With DFT-PBEsol, we obtain for CuNiGe₃O₈ (space group Cm) a formation energy of -1.3 eV/atom.
With r²SCAN+rVV10, we obtain for SrCa₃Rh (space group Pm3̄m) a formation energy of -0.2 eV/atom.
With r²SCAN+rVV10, we obtain for SrCoRuGe₂ (space group I4̄m2) a formation energy of -0.5 eV/atom.
Calculations on CaNbVO₆ (space group Cm) with DFT-r2SCAN yield a formation energy of -3.0 eV/atom.
With MS-PBEl, we obtain for TaMoSi₂As₂ (space group P4mm) a formation energy of -0.4 eV/atom.
Calculations on Hf₂InGa (space group Amm2) with N12 yield a formation energy of -0.3 eV/atom.
With DFT-PBEsol, we obtain for L11 PtCu a formation energy of -0.2 eV/atom.
With MACE-MPA-0 (machine-learned potential), we obtain for Mg5STe4 (space group R3m) a formation energy of -1.0 eV/atom.
Calculations on Ge₃Si (space group R3̄m) with DFT-PBEsol yield a formation energy of 0.0 eV/atom.
With DFT-HSE06, we obtain for AgHg2LuSe2S2 (space group Cm) a formation energy of -0.8 eV/atom.
Calculations on Nb4RuAlN2 (space group P-6m2) with DFT-r2SCAN yield a formation energy of -0.7 eV/atom.
Calculations on NaCO₃ (space group R3̄c) with DFT (LDA) (remark: doubtful: it includes the strain energy of another functional's geometry) yield a formation energy of -1.5 eV/atom.
Calculations on In₂Ga₂Al₃N₇ (space group R3m) with r²SCAN+rVV10 (remark: doubtful: it includes the strain energy of another functional's geometry) yield a formation energy of -0.9 eV/atom.
Calculations on Tl₂SCl₆ (space group Fm3̄m) with PET-OMAD-S (machine-learned potential) yield a formation energy of -0.6 eV/atom.
Calculations on In₄GaP₄Sb (space group Imm2) with DFT-HSE06 yield a formation energy of -0.3 eV/atom.
Calculations on Sr₂BiSbO₆ (space group R3̄) with BLYP (remark: doubtful: it includes the strain energy of another functional's geometry) yield a formation energy of -2.0 eV/atom.
With r²SCAN+rVV10, we obtain for Sn₃GeO₄ (space group Pm) a formation energy of -1.3 eV/atom.
Calculations on NbTaW₂Si₂ (space group Fmm2) with DFT-HSE06 yield a formation energy of -0.4 eV/atom.
With r²SCAN+rVV10+SOC, we obtain for La10CuAu (space group I4/mmm) a formation energy of -0.1 eV/atom.
With vdW-DF-cx, we obtain for Zr₂Mo₂C₃ (space group R3̄m) (remark: doubtful: it includes the strain energy of another functional's geometry) a formation energy of -0.6 eV/atom.
Calculations on kesterite CdAg₂SnS₄ with RPA@r²SCAN yield a formation energy of -0.5 eV/atom. In the lab, CdAg2SnS4 (phase not stated) shows a formation enthalpy of -383.3 kJ/mol (298 K).
Calculations on NaTlTe₂ (space group R3̄m) with DFT-r2SCAN yield a formation energy of -0.4 eV/atom.
Calculations on Sr₆ZrO₈ (space group Fm3̄m) with r²SCAN+D3(BJ) yield a formation energy of -3.2 eV/atom.
With DFT (LDA), we obtain for SrMgYWO6 (space group Cm) (remark: doubtful: it includes the strain energy of another functional's geometry) a formation energy of -3.0 eV/atom.